According to r2SCAN+rVV10, neutral antisite Pt on the Co sublattice in rhombohedral TiCoPtAl (No. 160) (32-site supercell) (remark: doubtful: the moment doesn't fit the electron count, so bands are partly filled on this k-mesh) has a net spin moment of the cell of 0.636 μB and a largest spin moment on one atom of 1.661 μB.
At the PBEsol level, the (100) face of monoclinic Co4Ni8Cu (No. 12) (11.6 Å thick film) shows a net moment of 0.9 μB/atom.
At the PBEsol level, orthorhombic Mg5In (No. 38) shows a calculated band gap of 0.0 eV.
According to r2SCAN, a (110)-oriented slab of Hf3RuPd2 (ca. 9 Å thick, outermost palladium exchanged for copper) has a density of states within about 0.2 eV of the Fermi level of 0.806 states/eV per atom.
At the r2SCAN level, the (110) face of orthorhombic Co2Si (7.3 Å thick film) shows a calculated band gap of 0.0 eV. In experiments on bulk Co2Si (Pnma), the band gap is 0 eV (metallic, no gap).
At the HSE06 level, a nanosheet of NbSe5 (remark: doubtful) shows a work function of 4.2 eV.
At the MACE-MPA-0 (machine-learned potential) level, tetragonal Ti2WRu (No. 123) shows a bulk modulus of 180 GPa.
At the r2SCAN level, tetragonal ScNiGa5 (No. 123) shows a lattice constant a of 4.142 Å and a lattice constant c of 6.516 Å.
According to DD-PBE0, a Re atom occupying a Sn lattice site in Ruddlesden-Popper Ba2SnO4 (No. 139) (1 out of 5) (remark: doubtful) has a calculated widest gap near the Fermi level of 3.223 eV.
According to r2SCAN, the (110) face of tetragonal Ta2AuAl (No. 99) (4.0 Å thick film) has a surface energy of 2.0 J/m2.
According to optB88-vdW, the (010) face of monoclinic TiSi3C4 (No. 8) (7.8 Å thick film) has an electron affinity of 3.8 eV.
According to HISS, the (11-20) face of hexagonal SrHOCl (No. 186) (6.2 Å thick film) (remark: doubtful: it includes the strain energy of another functional's geometry) has a surface energy of 0.5 J/m2.